DFT results

Formula; Symmetry; Method; Remark; Bulk modulus B [GPa]
V6NO; R-3; PET-OMat-S (machine-learned potential); doubtful: the cell is unstable against strain in DFT; 70